Calculated properties

r2SCAN gives CoAuO2 [R-3m] a magnetic moment of 0.00 μB/atom. r2SCAN gives Ba₂Ga₂Se₅ [Pbca, no. 61] a magnetic moment of 0.00 μB/atom. r2SCANh gives NaTlTa₂O₆ [Pnma, no. 62] a magnetic moment of 0.00 μB/atom. r2SCAN+rVV10 gives MnGeS3 [P-4] a magnetic moment of 0.00 μB/atom. r2SCAN+rVV10 predicts that ZnNiSb₂S₅ [P2/c, no. 13] has a magnetic moment of 0.00 μB/atom. r2SCAN+rVV10 gives CrRuO5 [P4/n] a magnetic moment of 0.00 μB/atom. r2SCAN+rVV10 predicts that Sr2MgS3 [P63/mmc] has a magnetic moment of 0.00 μB/atom. r2SCAN predicts that ordered Sn₀.₈Si₀.₂ [P2/m, no. 10] has a magnetic moment of 0.00 μB/atom. r2SCAN+rVV10 predicts that Cu₄CrSe₅ [R3̄m, no. 166] (remark: the magnetic order is undecided) has a magnetic moment of 0.29 μB/atom. r2SCAN+rVV10 gives CrSiTeO₇ [P1̄, no. 2] (remark: the magnetic order is undecided) a magnetic moment of 0.20 μB/atom. r2SCAN+rVV10 predicts that ZrAg4As3 [I4/mmm] has a magnetic moment of 0.00 μB/atom. r2SCAN+rVV10 predicts that Ni₂OH₂ [P1, no. 1] (remark: the magnetic order is undecided) has a magnetic moment of 0.29 μB/atom. r2SCAN gives InMo₂N₃ [R3̄m, no. 166] a magnetic moment of 0.00 μB/atom. r2SCAN predicts that Ti₂Mo₃Al₅ [Cm, no. 8] has a magnetic moment of 0.00 μB/atom. r2SCAN gives Zr₃BN₅ [P2/m, no. 10] a magnetic moment of 0.00 μB/atom. r2SCAN gives Ta₁₁Au₂C₉ [R3̄m, no. 166] a magnetic moment of 0.00 μB/atom. r2SCAN predicts that Mg₂RuIn₂ [Pn3̄m, no. 224] has a magnetic moment of 0.00 μB/atom. r2SCAN gives GaRuNbO₆ [P2₁/c, no. 14] a magnetic moment of 0.00 μB/atom. r2SCAN+U+rVV10 gives Ga2TiO4Se [Pbcm] a magnetic moment of 0.00 μB/atom. r2SCAN+U predicts that Co₃AuO₆ [P1̄, no. 2] (remark: the magnetic order is undecided) has a magnetic moment of 0.01 μB/atom. r2SCAN predicts that Ba₃GaTiN₄ [P1, no. 1] has a magnetic moment of 0.00 μB/atom. r2SCAN gives K₃Na₂Sr₃Nb₄Mo₄O₂₄ [P4̄3m, no. 215] a magnetic moment of 0.00 μB/atom. r2SCAN gives Zr3MoN6 [Pnma] a magnetic moment of 0.00 μB/atom. r2SCAN+rVV10 gives PbAuInO₅ [Pna2₁, no. 33] a magnetic moment of 0.00 μB/atom. r2SCAN+U+rVV10 gives FeSn(SeO₃)₂ [P2₁, no. 4] (remark: the magnetic order is undecided) a magnetic moment of 0.00 μB/atom. HSE06 gives NaLiS [P4/nmm, no. 129] a magnetic moment of 0.00 μB/atom. r2SCAN gives NiNb₂N₃ [P6̄2m, no. 189] (remark: the magnetic order is undecided) a magnetic moment of 0.11 μB/atom. r2SCAN+rVV10 predicts that SnSi₂O₅ [C2, no. 5] has a magnetic moment of 0.00 μB/atom. r2SCAN gives CoCr3Te6 [P-31m] a magnetic moment of 0.92 μB/atom. r2SCAN+rVV10 predicts that Al₅BiP₄ [Cm, no. 8] has a magnetic moment of 0.00 μB/atom. r2SCAN+rVV10 gives RbScS₂ [R3̄m, no. 166] a magnetic moment of 0.00 μB/atom. r2SCAN predicts that ZnScNb₂N₅ [P3m1, no. 156] has a magnetic moment of 0.00 μB/atom.